First-principles data

[MPB, on r2SCAN with the gap of HSE06] ZnBe3Te4 (Pmn21): smallest centre-to-centre separation of a waveguide pair at λ = 633 nm = 616 nm
[MPB, on r2SCAN with the gap of HSE06] ZnBeTe₂ (Pca2₁): smallest centre-to-centre separation of a waveguide pair at λ = 633 nm = 599 nm
[MPB, on r2SCAN with the gap of HSE06] BaAgSeF (P4/nmm): smallest centre-to-centre separation of a waveguide pair at λ = 633 nm = 761 nm